First-principles data

| Formula | Space group | Method | Remark | Highest optical phonon frequency at Γ [cm⁻¹] |
|---|---|---|---|---|
| Pd4Bi3 | I4/mmm | MACE-MPA-0 (machine-learned potential) | without LO-TO splitting | 119 |
| RuCo2CuAl4 | I4/mmm | PET-OMat-S (machine-learned potential) | without LO-TO splitting | 374 |
| Ag2Sn3Se8 | C2/m | DFT-PBEsol | without LO-TO splitting | 220 |
| NbWAl6 | C2/m | PET-OMat-S (machine-learned potential) | without LO-TO splitting | 366 |